Computed values

Compound  Case  Functional  Remark  Result
SiH3SiH2 on Ru(10-15) in the presence of preadsorbed acac (1.8 ligands/nm²)  1.69 nm² cell, acac: acetylacetonate  RPBE//rev-vdW-DF2  the same calculation in rev-vdW-DF2 missed its lab check on clean surfaces; an adsorbate has partly split; an adsorbed state may be short-lived  formation energy ΔEf with respect to gaseous SiH4 and H2 -3.19 eV
oxygen interstitial close to the amorphous SiO2/amorphous InGaZnO4 interface  6.2 Å into the amorphous SiO2 from interface 2, bonded to 1 O + 1 Si at charge 0, Fermi level at the VBM of amorphous InGaZnO4, against O2 molecules  HISS  one site in one model; not checked against measurements  defect formation energy E_f for q = 0 1.61 eV
zinc substituting for hafnium near the interface of amorphous HfO2 on amorphous InGa3Zn2O8  0.9 Å inside a-HfO2 from interface #2, 6 oxygen neighbours, Fermi level at the amorphous InGa3Zn2O8 VBM, relative to bulk hcp Zn and hcp Hf  HISS  one site in one model; includes a wider rearrangement of the stack; not converged with the cell's size; a hybrid's energy for a metal is a doubtful reference; not checked against measurements  defect formation energy E_f for q = +2 6.43 eV; defect formation energy E_f for q = +1 8.09 eV
O interstitial near the Si(110) interface with SiO2  EF at the VBM of Si, vs. O2 molecules, 1.2 Å into the Si from interface 2, bonded to 2 Si (charge 0) and 2 Si (charge -2)  HISS  one site in one model; its rebonding leaves an atom further out short of a bond; not checked against measurements  defect formation energy E_f for q = -2 1.87 eV
HCOO adsorbed on Mo(110) precovered with 1.7 (CH3)3CN per nm²  1.75 nm² cell  r2SCAN+rVV10//rev-vdW-DF2  the same calculation in rev-vdW-DF2 missed its lab check on clean surfaces  ΔE_form with H2O, CH4 and H2 gases as the energy reference -0.24 eV
water impurity in amorphous Ga2O3 (one extra H2O, in molecular form or as two OH groups)  mean of sites beside voids, Fermi energy at the conduction band bottom, against gas-phase H₂O  HSE06 (relaxed in HSE06)  a learned potential made the glass; not checked against measurements, and a related check on crystals missed; without dispersion  ΔEf, charge 0, two hydroxyls -0.76 eV; defect formation energy in charge state 0, molecular (undissociated) form -0.33 eV
BH2 adsorbed on Ir(211) precovered with 14.6 F per nm²  1.09 nm² cell  rev-vdW-DF2  this method missed its lab check on clean surfaces; the layer rearranges into a higher form than its reference, and a lower one may exist; the layer has a lower arrangement that the search missed  formation energy ΔEf with respect to gaseous BH3 and H2 -1.82 eV
atomic H adsorbed on Si-terminated CoSi2(111) precovered with 0.7 iPr-dad per nm²  1.49 nm² cell, iPr-dad: 1,4-diisopropyl-1,4-diazabutadiene  optB88-vdW//rev-vdW-DF2  the same calculation in rev-vdW-DF2 missed its lab check on clean surfaces  formation energy relative to H2(g) -0.28 eV